DFT results

Q: What does SevenNet-0 (machine-learned potential) give for GaZnMg6 in I4/mmm, no. 139?
A: The bulk modulus B_0 is 41 GPa.

Task: estimate the r2SCAN meta-GGA result for Al2Os2LuB in P4/mmm, no. 123.
Answer: bulk modulus B_0 175 GPa

Task: estimate the DFT (PBEsol) result for Ca2RuH6 in Fm-3m.
Answer: bulk modulus B_0 61 GPa

Q: What does HSE06 hybrid DFT give for Mo2VTi2 in R-3m, no. 166?
A: The bulk modulus B_0 is 185 GPa.